DFT results

| Formula | Space group | System | Functional | Remark | Result |
|---|---|---|---|---|---|
| Ra2BaCoO4(O2) | P-1 | - | r²SCAN+U | - | computed smallest direct band-gap energy E_g,dir 1.57 eV |
| GaNb3S6 | Cm | (0 0 1) slab | r2SCAN meta-GGA | perhaps lowered by a distortion | surface formation energy 0.14 J m-2 |
| CaZn2Al2Ge2 | P-3m1 | - | GGA-PBEsol | - | electrical resistivity due to phonon scattering at 300 K along the least resistive direction 15.72 uOhm cm; electrical resistivity anisotropy ratio (max/min) 60.50; phonon-limited electrical resistivity at 77 K from the Ziman formula 4.18 uOhm cm; temperature coefficient of resistivity (TCR) due to electron-phonon scattering at 300 K 0.358 % per K; electron momentum relaxation time at 300 K (Drude model) 20.8 fs; Drude plasma frequency ω_p from PBEsol 3.17 eV |
| Re2AgB3 | P-3m1 | - | GGA-PBEsol | - | magnetization M 0.00 μB per atom |